First-principles data

Formula	Functional	Remark	Shortest Nb(adsorbate)–Nb(surface) bond length [Å]	Minimum adsorbate–surface Nb–Si distance [Å]	Minimum adsorbate–surface F–Si distance [Å]	Longest Nb-F bond length in the adsorbate [Å]
NbF4 on the Si-terminated (10-12) surface of NbSi2	rev-vdW-DF2	some starts fell apart, so it may be short-lived	2.74	2.91	1.72	2.31